{"compound": "HCHO* dissociation to CH2* + O* at the (10-11) surface of ruthenium", "method": "harmonic transition-state theory on r2SCAN+rVV10//rev-vdW-DF2", "remark": "the same calculation in rev-vdW-DF2 missed its lab check on barriers", "log10(k_f/s⁻¹) at 200 °C": 6.2, "log10(k_f/s⁻¹) at 300 °C": 7.4, "log10(k_f/s⁻¹) at 400 °C": 8.3, "log10(k_rev/s⁻¹) at 300 °C, per site at unit coverages": -1.9, "common logarithm of the reaction probability per molecule striking the surface from the gas at 300 °C": 0.0}
{"compound": "reaction MoH2(Cp)* → MoH(Cp)* + H* on Mo(321)", "method": "harmonic transition-state theory on optB88-vdW//rev-vdW-DF2", "remark": "the same calculation in rev-vdW-DF2 missed its lab check on barriers; the barrier may be far too high, as the path may not begin at the reactant's lowest pose", "log10(k_f/s⁻¹) at 200 °C": 10.8, "log10(k_f/s⁻¹) at 300 °C": 11.5, "log10(k_f/s⁻¹) at 400 °C": 11.9, "log10(k_rev/s⁻¹) at 300 °C, per site at unit coverages": 9.6}